Computed values

Ti$_6$Mo$_2$CuNi$_3$ (I4mm) by HSE06 (remark: doubtful: the cell and its end members may not have kept one structure) -> alloy formation enthalpy from the P4/mmm parent compounds Ti$_3$MoCu$_2$ and Ti$_3$MoNi$_2$ 5.102 meV/atom